1. MgTa$_3$B$_8$ (space group No. 191): DFT-r2SCAN formation energy -0.60 eV/atom
2. TlInS (space group No. 63), on the lattice of KInS: DFT-r2SCAN lowest optical phonon at the zone centre (negative if imaginary) 15.88 cm⁻¹
3. HgZn$_7$Te$_8$ (space group No. 156): PET-MAD-S 1.6 (machine-learned potential) shear modulus (Hill average) 22.28 GPa, Young's modulus (Hill average) 57.50 GPa, elastic constant C11 76.55 GPa, elastic constant C12 32.87 GPa, elastic constant C13 25.81 GPa, elastic constant C33 89.59 GPa
4. GaAl$_5$P$_6$ (space group No. 115), at 4 GPa: DFT-HSE06 calculated smallest direct gap 2.204 eV